* cluster of 4 Nb atoms on the bare monoclinic HfO2(-111) surface, best structure from the search, no reaction with the substrate: GGA-PBEsol (remark: the same calculation in r2SCAN+rVV10 missed its lab check) energy per atom above the bulk-metal reference 2.14 eV, splitting energy into 2-atom + 2-atom adsorbed clusters 3.33 eV
* cluster of 2 Rh atoms on the bare monoclinic ZrO2(-111) surface, best structure from the search, no reaction with the substrate: r2SCAN+rVV10 (remark: this method missed its lab check) energy per atom above the bulk-metal reference 2.42 eV, cohesive energy per atom of the adsorbed cluster, including its bonding to the surface, vs. free atoms (positive = bound) 3.37 eV
* Nb 4-mer on clean Si(100) reconstructed p(2×2) with buckled dimers, best structure from the search, no reaction with the substrate: r2SCAN+rVV10 (remark: this method missed its lab check; an atom lies within the surface; the flat form isn't level) energy per atom above the bulk-metal reference 0.58 eV, cohesive energy per atom of the adsorbed cluster, including its bonding to the surface, vs. free atoms (positive = bound) 6.18 eV
* cluster of 6 Mo atoms on the bare monoclinic WO3(001) surface, best structure from the search, no reaction with the substrate: rev-vdW-DF2 (remark: the same calculation in r2SCAN+rVV10 missed its lab check; an atom lies within the surface) energy per atom above the bulk-metal reference 1.65 eV, cohesive energy per atom of the adsorbed cluster, including its bonding to the surface, vs. free atoms (positive = bound) 5.11 eV, splitting energy into 4-atom + 2-atom adsorbed clusters 0.38 eV
* Pd_4 cluster on the clean distorted cubic TaN(100) surface, best structure from the search, no reaction with the substrate: r2SCAN+rVV10 (remark: this method missed its lab check; the slab's magnetism may be an artefact; this method wrongly makes the bulk metal magnetic; a soft, vacancy-free slab, unlike the real crystal) energy per atom above the bulk-metal reference 0.61 eV
* Ta_4 cluster on monolayer MoTe2, best structure from the search, no reaction with the substrate: r2SCAN+rVV10 (remark: this method missed its lab check) energy per atom above the bulk-metal reference 3.38 eV, cohesive energy per atom of the adsorbed cluster, including its bonding to the surface, vs. free atoms (positive = bound) 4.92 eV, splitting energy into 2-atom + 2-atom adsorbed clusters 5.57 eV